We ran r²SCAN on a Ga atom (neighbours O at 1.92, 1.95, 1.98, 2.00 and 2.03 Å; H at 1.83 Å; nearest metal Zn at 2.85 Å; 1.83 Å from the defect) at interstitial H (charge -1; as H on metal; nearest metals Ga at 1.8 Å, In at 1.9 Å, Ga at 2.7 Å, Zn at 3.0 Å and In at 3.1 Å) in am-InGaZnO4 (remark: not checked against measurements; a learned potential made the glass; usually not the lowest form at this charge; without the cell's charged background, about 0.2 eV higher per unit of positive charge; with the core hole its sign may differ) and found that its initial-state Ga 1s binding-energy shift (relative to its element's mean in the defect-free film) is -0.31 eV and its initial-state Ga 1s binding-energy shift (relative to the same atom without the defect) is -0.35 eV.
We ran ωB97M-V//PBE0-D3(BJ) on the gas-phase reaction ZnHMe → ZnMe + H and found that its bond dissociation enthalpy at 298 K is 335.1 kJ/mol, its Gibbs energy of reaction at 298 K and 1 bar is 301 kJ/mol, its Gibbs energy of reaction at 500 K and 1 bar is 277 kJ/mol and its Gibbs energy of reaction at 700 K and 1 bar is 252 kJ/mol.
When a C atom (in C4H10AlO; bonded to 3 H and Al) of reacted AlMe2(OiPr) (split into C4H10AlFO (with F from the slab, on F) and CH3 (on Si)) on β-Si3N4(0001) with 6.0 F and 6.0 NH per nm² (surface coverage 0.67 nm⁻²) is calculated with r2SCAN on r2SCAN+rVV10 geometries (remark: other products may be lower), the Bader charge of C (ground state) is -0.74 e, the Bader charge of C (with the core hole, counting its charge) is -1.37 e and the adsorbate's gain of Bader electrons with the core hole (which overstates the charge transfer) is 0.08.
When Cu(111) slab, initially bare, with H surface coverage of 4.6 atoms per square nanometre (cell area 0.66 nm²) is calculated with r2SCAN+rVV10 (remark: this method missed its lab check on level shifts), the work function is 4.93 eV and the change in work function from the unmodified surface is -0.02 eV.
When the reaction BuSH → SBu* + H* (by S-H scission; BuSH = butanethiol) on amorphous HfO2 with 6.7 OH per nm² (1.19 nm² cell) is calculated with r2SCAN+rVV10 (remark: one patch of a glass that a learned potential made), the H-O distance at the transition state (a bond that the reaction forms) is 1.22 Å, the S-Hf distance at the transition state (a bond that the reaction forms) is 2.72 Å, the S-H distance at the transition state (a bond that the reaction breaks) is 1.64 Å and the lower bound on the transition state's imaginary frequency is 408 cm-1.
We ran RPBE on Ru6/Ti(0001) (adsorbed without reacting with the surface) (remark: the same calculation in r2SCAN+rVV10 missed its lab check; the slab's magnetism may be an artefact) and found that its energy of the heaped or upright form less the flat-lying form is 8.08 eV.
When SrNi2Ge [P63/mmc] (r2SCAN structure) is calculated with LAK + Boltzmann transport with a constant mean free path (remark: the same calculation in r2SCAN missed its lab check; so anisotropic that a polycrystal's value can lie far from the mean), the ordinary weak-field Hall coefficient at 295 K (negative if electron-like) (field along a) is -0.996 ×10⁻¹⁰ m³/C, the ordinary weak-field Hall coefficient at 295 K (negative if electron-like) (field along c) is 0.621 ×10⁻¹⁰ m³/C and the ordinary weak-field Hall coefficient at 295 K (negative if electron-like) (averaged over directions) is -0.457 ×10⁻¹⁰ m³/C.
We ran HSE06+rVV10 on r2SCAN+rVV10 geometries on one W adatom on free-standing monolayer 1H-MoS2 with one Mo replaced by Re (remark: the same calculation in r2SCAN+rVV10 missed its lab check) and found that its energy relative to the free atom (at the transition state for passing through) is -2.23 eV and its energy relative to an adatom on the pristine sheet (at the transition state for passing through) is -0.39 eV.
When the gas-phase protolysis Ru(EtCp)(dmpd) + N2H4 → Ru(NH2NH)(dmpd) + EtCpH (EtCpH: 1-ethylcyclopentadiene, dmpd: 2,4-dimethylpentadienyl) is calculated with transition-state theory with Eckart tunneling on PBE0-D3(BJ)//ωB97X-D3(BJ) (remark: the same calculation in ωB97M-V missed its lab check on rates; part of the path wasn't followed, so the barrier may be higher), the log10 of the rate constant in cm³ molecule⁻¹ s⁻¹ (100 °C, high-pressure limit) is -35.4, the log10 of the rate constant in cm³ molecule⁻¹ s⁻¹ (200 °C, high-pressure limit) is -31.1, the log10 of the rate constant in cm³ molecule⁻¹ s⁻¹ (300 °C, high-pressure limit) is -28.4 and the log10 of the rate constant in cm³ molecule⁻¹ s⁻¹ (400 °C, high-pressure limit) is -26.4.
When interstitial H in amorphous In-Ga-Zn-O with an In:Ga:Zn atomic ratio of 5:1:3 (charge: -1, H–In bonds: 1.81 Å and 1.90 Å, nearest O to H: 2.51 Å) is calculated with r²SCAN (remark: a learned potential made the glass; this method's wavenumbers just missed their lab check), the highest harmonic wavenumber of H is 1733 cm-1 and the Bader charge of H is -0.44 e.
We ran transition-state theory on rev-vdW-DF2//r2SCAN+rVV10 on the reaction MoCl5 → MoCl4* + Cl* at a full inhibitor layer of phenol (bound by phenol + OH* → C6H5O* + H2O; 3.6 per nm²), less one molecule per cell, on amorphous Al2O3 with 7.2 OH per 100 Å² of surface (1.11 nm² surface unit cell, gas-phase pressure of 10 Pa) (remark: not checked against measurements; from a constrained structure, not a true saddle; one patch of a glass that a learned potential made; the slab has a lower form; with estimated vibrations) and found that its log10 of the rate constant of the reaction from the adsorbed state in s⁻¹ (400 °C) is 1.1.
When the reaction O-H* + HfCl4 → O-HfCl3* + HCl at a full inhibitor layer of butanal (bound by butanal + H* → C4H9O*; 3.0 per nm²) on hydroxylated monoclinic ZrO2(-111) with 4.5 bridging OH nm⁻² (supercell area of 1.33 nm²) is calculated with ωB97M-V//r2SCAN+rVV10 (remark: not checked against measurements; a lower path may exist; from a constrained structure, not a true saddle; the top may be a constrained point on the way into the layer), the transition-state energy (relative to the separated reactants) is -0.21 eV and the shift of the transition-state energy by the inhibitor (inhibited less uninhibited surface, each at its best site) is 2.20 eV.
We ran harmonic transition-state theory on rev-vdW-DF2 on the reaction MoH2Cp2* → MoH2(Cp)* + (Cp)* on Mo(110) precovered with 6.8 O per nm² (1.75 nm² cell) (remark: this method missed its lab check on clean surfaces' barriers; may be too fast, as any rise to the separated fragments isn't counted) and found that its log10 of the forward rate constant in s⁻¹ (200 °C) is 12.4, its log10 of the forward rate constant in s⁻¹ (300 °C) is 12.5, its log10 of the forward rate constant in s⁻¹ (400 °C) is 12.6 and its log10 of the reaction probability per collision from the gas (300 °C, if the layer doesn't block it) is 0.0.
When cleavage through a sheet of S on Co sites in the (0001) plane of Co (cobalt) [P63/mmc, No. 194] (1 S per 4 primitive in-plane unit cells (planar density 4.78 × 10¹⁴ cm⁻²), electrically neutral cell, fracture plane between layers initially 1.98 Å apart) is calculated with PBEsol, the traction (at a rigid opening of 2.2 Å) is 4.36 GPa.
We ran scalar-relativistic r2SCAN on an isolated neutral Co–Au atom pair (lowest-lying state found, classical elastic scattering, repulsive part of the interaction, Co initially at rest, vs. Au lab kinetic energy) (remark: not checked against measurements) and found that its nuclear stopping cross section (at 434 eV) is 676 eV Å², its nuclear stopping cross section (at 1303 eV) is 1300 eV Å², its nuclear stopping cross section (at 4342 eV) is 2480 eV Å² and its nuclear stopping cross section (at 13027 eV) is 4180 eV Å².
We ran dielectric-dependent range-separated hybrid r2SCAN on S atom adsorbed on the surface of a freestanding 1T-ZrS2 monolayer (remark: one charge is never the lowest in HSE06 (negative U); such values missed their lab check) and found that its transition level above valence band (+2/+1) is 0.79 eV, its transition level below conduction band (+2/+1) is 2.06 eV, its transition level relative to the vacuum level (+2/+1) is -6.71 eV, its transition level above valence band (+1/0) is 0.54 eV, its transition level below conduction band (+1/0) is 2.32 eV and its transition level relative to the vacuum level (+1/0) is -6.97 eV.
When a Ga atom (neighbours O at 1.88, 1.91, 1.94, 1.95 and 1.96 Å; nearest metal Ga at 2.83 Å; 2.47 Å from the defect) at interstitial H (charge +1; as a hydroxyl; nearest metals Ga at 2.4 Å, Ga at 2.5 Å, Ga at 3.0 Å, Ga at 3.3 Å and Ga at 3.4 Å) in amorphous Ga2O3 is calculated with HSE06 on r2SCAN geometries (remark: such values missed their lab check; a learned potential made the glass), the quadrupole coupling C_Q of ⁷¹Ga is 17.2 MHz and the field-gradient asymmetry η is 0.50.
We ran optB88-vdW//rev-vdW-DF2 on the Mo(NH3)Cl3(ad) → Mo(HCl)(NH2)Cl2(ad) step on the Mo/N termination of β-Mo2N(001) (remark: the same calculation in rev-vdW-DF2 missed its lab check; the surface itself rearranges; the barrier may be far too high, as the path may not begin at the reactant's lowest pose; only an estimate, as no saddle converged) and found that its activation barrier from the adsorbed reactant is 1.64 eV.
When HF2⁻-mediated Si–O bond scission in the SiO2 model cluster Si(OH)F2-OSiH3 in water (6 additional explicit H₂O, etchant at 1 mol L⁻¹, associative reaction path) is calculated with r2SCAN-D4/SMD//B3LYP-D4 (remark: this method missed its lab check; in ωB97M-V/SMD it lies below a neighboring minimum, so is no barrier from that side), the Gibbs energy of the third transition state relative to the separated reactants (H transfer, 25 °C) is -10.3 kJ/mol.
We ran optB88-vdW//rev-vdW-DF2 on SiCl3/MoSi2(10-11) (hexagonal phase, Si termination) (remark: the same calculation in rev-vdW-DF2 missed its lab check) and found that its formation energy (against HCl(g), SiH4(g) and H2(g)) is -3.21 eV.
When the wet-etch step in which aqueous H2O2 breaks the Ti-O bond of the TiO2 cluster model Ti(OH)3-OTi(OH)3 while keeping its own O-O bond (3 additional explicit waters, etchant concentration 1 mol/L, via initial coordination of the entering group to the metal) is calculated with LC-ωPBE-D3(BJ)/SMD//B3LYP-D4 (remark: this method missed its lab check; includes the metal's uptake of water; the metal may hold too few waters; forms with a further bridge, which can be much lower, were left out), the Gibbs energy of the reactant complex relative to the separated reactants (25 °C) is 11.1 kJ/mol, the Gibbs energy of the first transition state relative to the separated reactants (Ti-O forms, 25 °C) is 22.2 kJ/mol, the Gibbs energy of the first intermediate relative to the separated reactants (with the bond whole and a new group other than water on the metal, 25 °C) is 16.2 kJ/mol, the Gibbs energy of the second transition state relative to the separated reactants (2 H transfers, 25 °C) is 58.7 kJ/mol, the Gibbs energy of the second intermediate relative to the separated reactants (with the bond whole and a new group other than water on the metal, 25 °C) is -1.9 kJ/mol and the Gibbs energy of the third transition state relative to the separated reactants (Ti-O forms and H transfer, 25 °C) is 5.3 kJ/mol.
When the gas-phase dissociative electron attachment e⁻ + Mo(OAc)3 → Mo(OAc)2 + OAc⁻ is calculated with ωB97M-V//ωB97X-D3(BJ) (remark: not checked against measurements), the thermochemical threshold energy at 0 K is 1.06 eV.
When a V_O defect in the TiN(001)–a-HfO2–TiN(001) sandwich (3-fold Hf-coordinated site in a-HfO2, 7.2 Å from the electrode's outermost plane at interface 2, 8.6×10¹³ cm⁻²) is calculated with LAK (remark: one site in one model; only metastable here; another charge is nearly as low), the charge state at the electrode's Fermi level is 1 e and the number of Bader electrons that the electrode gains from the defect is 0.48.
We ran optB88-vdW//rev-vdW-DF2 on SiH2CH3 on the (0001) surface of ruthenium (remark: the same calculation in rev-vdW-DF2 missed its lab check; a bond is so stretched that an adsorbate may be little more than its pieces) and found that its formation energy (against CH4(g), SiH4(g) and H2(g)) is -2.31 eV.